Crystal, System, Functional, Remark, Result
pristine Al(111) surface, "reaction AlCl3 → AlCl2* + Cl* (dissociative adsorption), 1.10 nm² surface cell", r2SCAN+rVV10, not checked against measurements, "adsorption energy before reaction (negative if bound) -1.21 eV; reaction energy (from the separated reactants to the product) -0.80 eV; reaction energy (from the separated reactants to the product, at the best site found) -0.86 eV"
4H-SiC, "Al-F pair (Al_Si–F_i), h configuration on the Si sublattice, M(q = -1) = 1 μ_B, M(q = -2) = 0 μ_B", DFT (r2SCAN), one charge is never the lowest (negative U); the pair isn't bound at some charges; from an extrapolated curve; such values missed their lab check, "relaxation energy (charge -1, from the geometry of charge -2) 0.59 eV; Huang Rhys factor (charge -1, from the geometry of charge -2) 15"
monoclinic (P21/c) HfO2 with Li on 6.25% of the cation sites and compensating vacancies on 4.69% of the O sites, "stress-free, one quasi-random Hf30Li2O61 cell", r2SCAN+rVV10, -, mean static permittivity (at fixed strain) 16.3; lowest principal static permittivity (at fixed strain) 14.2; middle principal static permittivity (at fixed strain) 17.0; highest principal static permittivity (at fixed strain) 17.8
Nb2O5 in the amorphous state, "one H2O molecule, guest in the most stable position of one cell, its centre 2.4 Å from the nearest atom of the empty glass, nearest guest–host pair H–O at 1.64 Å", PBE0-D3(BJ) on r2SCAN+rVV10 geometries, "not checked against measurements; a learned potential made the glass; for the intact gas, which may also react with the glass", "solution energy (from the free gas, negative if bound) -1.44 eV"
"adsorbed Al(C2H5)3 on Al3Sc(111) (mixed Al/Sc termination, N(CH3)2 precoverage 3.4 nm⁻²)", surface cell area 1.16 nm², rev-vdW-DF2, -, Al-C bond length within the adsorbate 1.98 Å; C-C bond length within the adsorbate 1.54 Å
amorphous Ga-Zn-O with Ga:Zn = 5:1, "O atom (bonded to 2 Ga and 1 Zn; 3.51 Å from the defect) at an O vacancy (charge +2; the missing O was bonded to 2 Ga and 1 Zn; nearest metals Ga at 1.8 Å, Zn at 2.4 Å, Ga at 2.5 Å, Ga at 3.2 Å and Ga at 3.5 Å)", DFT (r2SCAN), "not checked against measurements; a learned potential made the glass; without the cell's charged background, about 0.2 eV higher per unit of positive charge; with the core hole its sign may differ", initial-state O 1s binding-energy shift (relative to its element's mean in the defect-free film) -0.21 eV; initial-state O 1s binding-energy shift (relative to the same atom without the defect) -0.15 eV
bare β-Ga2O3(010), "etch step CH3F(g) → CH3 (on 1 O) + F (on 2 Ga), with the surface's Ga-O parted (CH3F breaking its C-F bond), 1.37 nm² cell", r2SCAN+rVV10, "not checked against measurements; the surface is metastable, as it has a lower form", adsorption energy before reaction (negative if bound) -0.89 eV; reaction energy (from the separated reactants to the product) -2.11 eV
4H-SiC (P63mc) with Te on 1.56% of the C sites (7.6×10²⁰ cm⁻³), "periodic array of neutral dopants, site beside 4 Si (hexagonal), at the undoped r2SCAN lattice, site symmetry m, no spin-orbit coupling", LAK on r2SCAN geometries, "not checked against measurements; another form is close in energy, and other methods may prefer it", shift of the conduction band edge on doping (aligned at the host's cores) -0.055 eV; spectral weight kept by the conduction band edge 75 %; share of the conduction band edge on Te 2.7 %
GeSe in the amorphous state, "reaction Ge-Ge + H2S → Ge-SH + H-Ge of one molecule with one Ge-Ge bond, search over bonds of this kind, lowest result", PBE0-D3(BJ) on r2SCAN+rVV10 geometries, the same calculation in r2SCAN+rVV10 missed its lab check on reaction energies; a learned potential made the glass, "reaction energy (from the free gas and the empty glass, negative if favourable) 0.15 eV"
short-circuited Mo(110)/ZrO2(001)/Mo(110) capacitor with a polar Pca2_1 film, "d = 8 cation planes, bcc Mo electrodes pseudomorphically strained to the film, abrupt single-domain model, fluorite-referenced polarization (cubic reference), per top-interface outermost cation −1/2 O, +1/2 F, polarization facing the top interface", LDA on r2SCAN+rVV10 geometries, not checked against measurements, out-of-plane electric field in the film (negative if it opposes the polarization) 0.8 MV/cm
HF + ZrF3(NH2) reaction yielding NH3 + ZrF4 in water, "undissociated species, c = 1 mol/L, pure H2O as implicit solvent only", r2SCAN-D4/SMD//B3LYP-D4, checked against only a few measurements; the continuum hydrates HF too weakly, Gibbs energy of reaction at 25 °C -118.5 kJ/mol
the aqueous cleavage of the Si-N bond of Si(OH)3-N(SiH3)2 (a cluster model of silicon nitride) by acetic acid, "3 further explicit waters, etchant at 1 mol/L, associative path", LC-ωPBE-D3(BJ)/SMD//B3LYP-D4, this method missed its lab check, "Gibbs energy of the reactant complex relative to the separated reactants (25 °C) 14.0 kJ/mol; Gibbs energy of the first transition state relative to the separated reactants (Si-O forms, 25 °C) 79.7 kJ/mol; Gibbs energy of the intermediate relative to the separated reactants (adduct, 25 °C) 47.9 kJ/mol; Gibbs energy of the second transition state relative to the separated reactants (Si-N breaks, 25 °C) 55.0 kJ/mol; Gibbs energy of the product complex relative to the separated reactants (25 °C) 10.9 kJ/mol"
regular Si-Si bond near the interface of SiO2 on relaxed Si0.75Ge0.25(001), "1.3 Å from interface 2 on the Si0.75Ge0.25 side, at a site with 2 O and 2 Si nearest neighbours", DFT (r2SCAN), one site in one model; shallow levels aren't counted, stable charge across the gap of Si0.75Ge0.25 0.00 e
"amorphous Si2N2O with 1.7 NH2, 3.4 OH and 3.4 NH per nm²", "C atom (bonded to 3 H and O; one of 4 alike) of intact adsorbed Hf(OMe)4, coverage 0.85 per nm²", r2SCAN+rVV10, "one small patch, and a learned potential made the glass; the surface is metastable, as it has a lower form", bond length C-H 1.10 Å; bond length C-O 1.41 Å; height above the adsorbate-free surface's top heavy atom 1.5 Å
amorphous In-Zn oxide (In:Zn = 1:2), "O atom (bonded to 4 Zn at 1.92 to 2.02 Å), defect-free, quenched sample 6", r2SCAN with semicore states, such values missed their lab check; a learned potential made the glass, quadrupole coupling C_Q of ¹⁷O -3.81 MHz
anatase TiO2 with 2 W for Ti and 1 Ti vacancy in 16 formula units, "lowest arrangement found, stress-free, space group C2, the ideal anatase cell's axes a ≤ b", r2SCAN+rVV10, this method missed its lab check, soft-mode frequency along a 223 cm-1; soft-mode frequency along b 223 cm-1; soft-mode frequency along c 330 cm-1; soft-mode share of the ionic permittivity along a 0.09; soft-mode share of the ionic permittivity along b 0.09; soft-mode share of the ionic permittivity along c 0.49
rock-salt MgO, "B-F pair (B_Mg–F_O), charge +1, spin 1/2, about Cs symmetry, nucleus: B with 3 O at 1.51 to 1.53 Å and 3 Mg at 2.53 to 2.54 Å, part of the defect and with the most spin", DD-PBE0 on HSE06 geometries, -, isotropic ¹¹B hyperfine coupling a 607 MHz; axial ¹¹B hyperfine coupling b (A∥ = a + 2b) 37.9 MHz; quadrupole coupling eQVzz/h of ¹¹B -1.38 MHz; net spin on the atom (in its Voronoi cell) 0.657 electrons
α-cristobalite SiO2(101) with 4.9 single silanols per nm², "reaction O-H* + SiH3Cl → O-SiH3* + HCl (first ligand exchange), 1.63 nm² cell", r2SCAN+rVV10, this method missed its lab check on barriers, "activation barrier (from the adsorbed state) 0.77 eV; transition-state energy (relative to the separated reactants) 0.39 eV; reverse barrier (from the adsorbed products) 0.73 eV; overall barrier (largest rise from any state to a later one, desorption included) 0.77 eV"
amorphous In-Ga-O with In:Ga = 1:1, "O atom (bonded to 3 In; 2.45 Å from the defect) at an O vacancy holding two H (charge +2; as one H on metal and a hydroxyl; the missing O was bonded to 2 In and 2 Ga; nearest metals Ga at 2.0 Å, In at 2.3 Å, Ga at 2.3 Å, In at 3.0 Å and In at 3.3 Å)", HSE06 on r2SCAN geometries, such values missed their lab check; a learned potential made the glass, quadrupole coupling C_Q of ¹⁷O 4.50 MHz
antiferrodistortive TiSrO3, "Pt replacing Ti, charge -1, spin 1/2, about C1 symmetry, nucleus: Ti with 6 O at 1.79 to 2.03 Å, 3.93 Å from the atom with the most spin", r2SCAN on HSE06 geometries, not checked against measurements; some of the distortion may be the host's own, quadrupole coupling eQVzz/h of ⁴⁷Ti -26.0 MHz
sulfur-vacancy–hydrogen complex near the interface of amorphous-SiO2-capped monolayer MoS2, "defect depth 1.5 Å from interface 1, host monolayer MoS2", HSE06+D3(BJ), one site in one model; a broken-symmetry spin state; not checked against measurements, binding energy (positive if bound) relative to a free H atom (charge -1 before and after) 2.87 eV; binding energy (positive if bound) relative to a free H atom (Fermi level at the CBM of monolayer MoS2) 2.87 eV
splitting of surface-bound SiH3CH3 into adsorbed SiH2CH3 and one hydrogen adatom on the silicon-terminated (110) face of Mo3Si precovered with 17.0 oxygen atoms per square nanometer, surface cell area 1.35 nm², rev-vdW-DF2, "this method missed its lab check on clean surfaces' barriers; the surface itself rearranges; the layer rearranges into a lower form than its reference; it may split as it lands; the layer has a lower arrangement that the search missed; counts from the reactant's rearranged layer; the top may be too high, as its layer is in a higher form than the reactant's; the search may have missed a lower arrangement of the layer; may include a further rebuilding of the surface", activation barrier from the adsorbed reactant 0.97 eV
"PtSSe (S-Pt-Se upward) on ZrS2, AbC AcB stacked heterobilayer", "anion positions in capital letters, lowest plane first, strained to remove the lattice mismatch", optB86b-vdW, not checked against measurements; sensitive to the choice of valence shells, interlayer spacing between the facing atomic planes 2.915 Å
ZnF2(110) with one added ZnF2 unit, "reaction Zn(HCOO)* + F* + HCOOH(g) → Zn(HCOO)2* + HF(g) at the added Zn atom (originally bonded to 5 F), 1.65 nm² cell", rev-vdW-DF2//r2SCAN+rVV10, not checked against measurements, reaction energy of the ligand's uptake -0.42 eV